Calculated properties

crystal & space group & method & result \\
\hline
CaYZn4 & Immm & DFT (r2SCAN) & frequency of the lowest Γ-point optical mode (negative values denote imaginary frequencies) -45.38 cm⁻¹ \\
ordered Hg0.5Zn0.5SnSb2 & I-4, tetragonal & DFT (PBEsol) & volume per atom 32.6 Å3/atom \\